* ZnLiAl (P4mm): DFT-LDA E_form -0.01 eV/atom
* Mg₂SbS₂ (P6₃/mmc): PBE+D3(BJ) lowest q = 0 optical phonon frequency ν_opt (minus sign if imaginary) -36.83 cm^-1
* hexagonal-diamond Ge (P63/mmc), +0.8% uniaxial strain along [11-20]: GFN1-xTB (tight binding) lowest q = 0 optical phonon frequency ν_opt (minus sign if imaginary) 49.01 cm^-1
* Ag₂I₃ (R-3c), at 8 GPa: GFN1-xTB (tight binding) DOS near EF (about ±0.2 eV) 0.652 states/eV per atom